First-principles data

compound	case	theory	remark	result
amorphous Ga-Zn oxide (Ga:Zn = 2:1)	Ga atom (bonded to 4 O; 3.61 Å from the defect) at an O vacancy with one H 3.4 Å away (charge +1; as H on metal; the missing O was bonded to 2 Ga and 1 Zn; the metals nearest to the vacant site are Ga at 1.7 Å, Ga at 2.0 Å, Zn at 2.1 Å, Ga at 3.3 Å and Zn at 3.4 Å)	r2SCAN meta-GGA	such values missed their lab check; a learned potential made the glass; the sign means little, as η is near 1	gallium-71 quadrupolar coupling C_Q 9.5 MHz; EFG asymmetry parameter η 0.93
amorphous Ga2O3	Ga atom (bonded to 4 O at 1.81 to 1.93 Å), defect-free, quenched sample 5	LAK on r²SCAN geometries	such values missed their lab check; a learned potential made the glass	gallium-71 quadrupolar coupling C_Q 31.0 MHz
gallium zinc oxide (amorphous, 5 Ga per 1 Zn)	Ga atom (bonded to 4 O; 2.38 Å from the defect) at an O vacancy (charge +2; the missing O was bonded to 3 Ga; nearest metals Ga at 1.8 Å, Ga at 2.0 Å, Ga at 2.4 Å, Ga at 3.2 Å and Ga at 3.2 Å)	r2SCAN meta-GGA	such values missed their lab check; a learned potential made the glass; the sign means little, as η is near 1	gallium-71 quadrupolar coupling C_Q -14.6 MHz; EFG asymmetry parameter η 0.97
amorphous In-Ga oxide (In:Ga = 1:5)	Ga atom (bonded to 5 O; 2.55 Å from the defect) at an O vacancy (charge +2; the missing O was bonded to 1 In and 2 Ga; nearest metals In at 2.3 Å, Ga at 2.5 Å, Ga at 2.9 Å, Ga at 3.1 Å and Ga at 3.3 Å)	r2SCAN meta-GGA	such values missed their lab check; a learned potential made the glass; includes a lasting rearrangement of the glass	gallium-71 quadrupolar coupling C_Q 35.9 MHz; EFG asymmetry parameter η 0.30
amorphous mixed oxide of indium, gallium and zinc in the atomic proportions 1:4:1	Ga atom (bonded to 4 O at 1.82 to 1.91 Å), pristine structure from quench run 8	r²SCAN with semicore states	such values missed their lab check; a learned potential made the glass	gallium-71 quadrupolar coupling C_Q 16.3 MHz
indium gallium oxide (amorphous, 1 In per 2 Ga)	Ga atom (bonded to 5 O at 1.86 to 1.96 Å), pristine structure from quench run 8	LAK on r²SCAN geometries	such values missed their lab check; a learned potential made the glass	gallium-71 quadrupolar coupling C_Q 16.8 MHz
InGaZnO4 in the amorphous phase	Ga atom (neighbours O at 1.91, 1.93, 2.05, 2.07 and 2.13 Å; H at 1.62 Å; nearest metal In at 2.97 Å; 1.62 Å from the defect) at an O vacancy with one H 3.5 Å away (charge -1; as H on metal; the missing O was bonded to 3 In and 1 Ga; the metals nearest to the vacant site are In at 1.6 Å, In at 1.8 Å, In at 2.2 Å, Zn at 3.5 Å and Ga at 3.6 Å)	r2SCAN meta-GGA	such values missed their lab check; a learned potential made the glass; metals trap two of the electrons, and in HSE06 such forms are almost never as stable as charge +1; the sign means little, as η is near 1	gallium-71 quadrupolar coupling C_Q 19.2 MHz; EFG asymmetry parameter η 0.97